Computed values

Within PBEsol, Rb3Na [Fm-3m] (remark: doubtful) is found to have a mixing energy relative to Rb and Na in the Im-3m structure of 26.05 meV atom⁻¹.